1. amorphous SiO2 with 4.1 OH/nm², HfCl4 adsorbed on a full inhibitor layer of butylphosphonic acid (bound by BuPO3H2 + OH* → PC4H10O3* + H2O; 3.4 per nm²), surface cell area 1.45 nm²: transition-state theory on ωB97M-V//r2SCAN+rVV10 (remark: not checked against measurements; one patch of a glass that a learned potential made; the slab has a lower form; with estimated vibrations) Arrhenius activation energy of molecular desorption (250 °C) 2.18 eV, log10 of the rate constant of molecular desorption in s⁻¹ (150 °C) -8.8, log10 of the rate constant of molecular desorption in s⁻¹ (250 °C) -3.8, log10 of the rate constant of molecular desorption in s⁻¹ (350 °C) -0.5
2. bare TiN(100), MoF6 adsorbed on a full inhibitor layer of 3-hexyne (bound by hexyne → C6H9* + ½ H2; 2.8 per nm²), 1.78 nm² cell: transition-state theory on r2SCAN+rVV10 (remark: not checked against measurements; its electronic state is in doubt; with estimated vibrations) Arrhenius activation energy of molecular desorption (400 °C) 3.93 eV, log10 of the prefactor of molecular desorption in s⁻¹ (400 °C) 16.8, log10 of the rate constant of molecular desorption in s⁻¹ (250 °C) -21.1, log10 of the rate constant of molecular desorption in s⁻¹ (400 °C) -12.6, log10 of the rate constant of molecular desorption in s⁻¹ (550 °C) -7.3